Computed values

exchange reaction B(CH3)3(g) + Zn(C2H5)2(g) → B(CH2CH3)(CH3)2(g) + Zn(C2H5)(CH3)(g) / ωB97M-V//ωB97X-D3(BJ) (remark: not checked against measurements) / reaction enthalpy ΔH_r (298 K): -13.6 kJ/mol / molar Gibbs energy change on reaction at 100 °C and a pressure of 1 bar: -19.0 kJ/mol / molar Gibbs energy change on reaction at 200 °C and a pressure of 1 bar: -20.9 kJ/mol / molar Gibbs energy change on reaction at 300 °C and a pressure of 1 bar: -22.8 kJ/mol / molar Gibbs energy change on reaction at 400 °C and a pressure of 1 bar: -24.9 kJ/mol